First-principles data

Formula & System & Functional & Remark & Result \\
\hline
EtSH adsorbed on fluorinated monoclinic ZrO2(-111), with 18.0 F per nm² & coverage 0.75 per nm², intact & HSE06-D3//r2SCAN+rVV10 & not checked against measurements; the surface is metastable, as it has a lower form; a bond of the surface opens & E_ads (negative for stable adsorption) -1.05 eV \\
SiO adsorbed on Si-terminated C54-TiSi2(111) & - & RPBE//rev-vdW-DF2 & the same calculation in rev-vdW-DF2 missed its lab check & adsorption energy (negative values indicate binding) -1.71 eV; E_form (ref. H2O(g), SiH4(g), H2(g)) -0.36 eV \\
CO adsorbed on the chlorine-terminated Si0.5Ge0.5(100) surface with a (2×1) dimer reconstruction and a single Cl on each dimer atom & intact molecule, surface coverage 0.82 nm^-2 & RPBE-D3//r2SCAN+rVV10 & not checked against measurements; one random arrangement of the alloy & E_ads (negative for stable adsorption) -0.11 eV \\
NH3/GaN(10-10) with Ga–F capping on every top Ga and N–H capping on every top N & intact molecule, surface coverage 1.01 nm^-2 & HSE06-D3//r2SCAN+rVV10 & not checked against measurements & E_ads (negative for stable adsorption) -0.70 eV \\
SOCl2 on H-covered Ru(0001) (θ_H = 1 ML, fcc hollows) & intact molecule, surface coverage 0.99 nm^-2 & vdW-DF2 & not checked against measurements & E_ads (negative for stable adsorption) -0.35 eV \\
Al(CH3)2Br(ads) on Al3Ti(110) with Al termination & - & rev-vdW-DF2 & this method missed its lab check; an adsorbate has partly split; some starts fell apart, so it may be short-lived & adsorption energy (negative values indicate binding) -1.17 eV; formation energy ΔE_f with respect to solid aluminum and gaseous HBr, CH4 and H2 -1.02 eV \\
W(NtBu)2(NMe2)2 adsorbed on α-cristobalite SiO2(101) with 4.9 single silanols per nm² & intact molecule, surface coverage 0.61 nm^-2 & RPBE-D3//r2SCAN+rVV10 & the same calculation in r2SCAN+rVV10 missed its lab check & E_ads (negative for stable adsorption) -1.02 eV \\
OH on the TiN(111) surface with a full monolayer of O substituting for the next N layer & intact molecule, surface coverage 1.08 nm^-2 & r2SCAN+rVV10 & not checked against measurements; an idealized termination; a bond of the surface opens & E_ads (negative for stable adsorption) -3.87 eV \\
atomic Cl adsorbed on Al-terminated θ-CuAl2(001) & - & r2SCAN+rVV10//rev-vdW-DF2 & the same calculation in rev-vdW-DF2 missed its lab check & adsorption energy (negative values indicate binding) -3.91 eV; formation energy with HCl(g) and H2(g) as reference states -1.64 eV \\
NH3 adsorbed on hydroxylated rutile SnO2(110), with 4.7 terminal OH and 4.7 bridging OH per nm² & intact molecule, surface coverage 0.78 nm^-2 & ωB97M-V//r2SCAN+rVV10 & not checked against measurements; depends on the slab's thickness; at best metastable, as a reacted form is lower in r2SCAN+rVV10 & E_ads (negative for stable adsorption) -0.51 eV \\
pyridine adsorbed on hydroxylated α-Al2O3(0001), with 15.3 bridging OH per nm² & coverage 0.73 per nm², intact & RPBE-D3//r2SCAN+rVV10 & not checked against measurements & E_ads (negative for stable adsorption) -0.64 eV \\
SiClI3 adsorbate on Si-terminated RhSi(011) with the MnP structure (lattice axes b < a < c) & - & optB88-vdW//rev-vdW-DF2 & the same calculation in rev-vdW-DF2 missed its lab check; some starts fell apart, so it may be short-lived & adsorption energy (negative values indicate binding) -1.04 eV; formation energy referenced to gas-phase HCl, SiH4, HI and H2 -3.88 eV \\
CF2 adsorbed on Si(110)-(1×1)-H with monolayer H termination of the top Si atoms & intact molecule, surface coverage 0.80 nm^-2 & ωB97M-V//r2SCAN+rVV10 & not checked against measurements; at best metastable, as a reacted form is lower in r2SCAN+rVV10; a bond of the surface opens & E_ads (negative for stable adsorption) 0.10 eV \\
adsorbed B2H6 on a hydroxylated monoclinic HfO2(-111) slab with 2.3 terminal OH, 2.3 bridging OH and 2.3 H2O per square nanometre & intact molecule, surface coverage 0.76 nm^-2 & HSE06-D3//r2SCAN+rVV10 & not checked against measurements & E_ads (negative for stable adsorption) -0.50 eV \\
Al(C2H5)3 adsorbed on the mixed aluminum/nickel-terminated (110) face of NiAl already covered with 6.4 chlorine atoms per square nanometer & A = 0.94 nm² & rev-vdW-DF2 & this method missed its lab check on clean surfaces; the layer rearranges into a higher form than its reference, and a lower one may exist; it may split as it lands; the search may have missed a lower arrangement of the layer & adsorption energy (negative values indicate binding) -0.77 eV \\
GaMe3 adsorbed on bare α-MoO3(010) & intact molecule, surface coverage 0.77 nm^-2 & RPBE-D3//r2SCAN+rVV10 & not checked against measurements; the gap nearly closes, so it's sensitive to the cell and method; at best metastable, as a reacted form is lower in r2SCAN+rVV10 & E_ads (negative for stable adsorption) -0.38 eV \\
IrF6* on Al/Ir-terminated IrAl(110) & - & optB88-vdW//rev-vdW-DF2 & the same calculation in rev-vdW-DF2 missed its lab check; the surface itself rearranges; some starts fell apart, so it may be short-lived & adsorption energy (negative values indicate binding) -4.70 eV; ΔE_f (vs. Ir(s), HF(g), H2(g)) 0.89 eV \\
Al(CH3)3* on Br-precovered Mo(110), 5.3 Br nm⁻² & A = 1.12 nm² & r2SCAN+rVV10//rev-vdW-DF2 & the same calculation in rev-vdW-DF2 missed its lab check on clean surfaces; the layer rearranges into a higher form than its reference, and a lower one may exist; an adsorbed state may be short-lived & adsorption energy (negative values indicate binding) -1.30 eV; shift in adsorption energy vs. the clean surface (positive if weaker) 0.86 eV \\
SiI4 adsorbed on Si-terminated ZrSi2(021) (axes c < a < b) & - & RPBE//rev-vdW-DF2 & the same calculation in rev-vdW-DF2 missed its lab check; some starts fell apart, so it may be short-lived & adsorption energy (negative values indicate binding) 0.05 eV; E_form (ref. HI(g), SiH4(g), H2(g)) -2.27 eV \\
NH3 adsorbed on diamond(100)-(2×1), with one H on each dimer atom & coverage 0.99 per nm², intact & ωB97M-V//r2SCAN+rVV10 & not checked against measurements & E_ads (negative for stable adsorption) -0.15 eV \\
W(CO)6 adsorbed on β-Si3N4(0001) with 6.0 F and 6.0 NH per nm² & coverage 0.67 per nm², intact & ωB97M-V//r2SCAN+rVV10 & not checked against measurements & E_ads (negative for stable adsorption) -0.57 eV \\
OH/NiSi(010), clean surface, Pnma setting (b shortest) & intact molecule, surface coverage 0.89 nm^-2 & vdW-DF2 & not checked against measurements; the thin slab distorts; the surface is metastable, as it has a lower form & E_ads (negative for stable adsorption) -3.95 eV \\
bis(N,N'-diisopropylacetamidinato)iron adsorbed on bare Cu(111) & intact molecule, surface coverage 0.67 nm^-2 & rev-vdW-DF2 & the same calculation in r2SCAN+rVV10 missed its lab check; partly dissociated, with a bond stretched by over 18% & E_ads (negative for stable adsorption) -1.51 eV \\
GaMe3 adsorbed on bare anatase TiO2(101) & intact molecule, surface coverage 0.86 nm^-2 & RPBE-D3//r2SCAN+rVV10 & not checked against measurements & E_ads (negative for stable adsorption) -1.00 eV \\